{"compound": "C18H16BrNO2", "space_group": "P-1", "method": "HSE06 hybrid DFT", "calculated electronic band gap [eV]": 3.73}
{"compound": "C24H24N2O2", "space_group": "P-1", "method": "HSE06 hybrid DFT", "calculated electronic band gap [eV]": 4.28}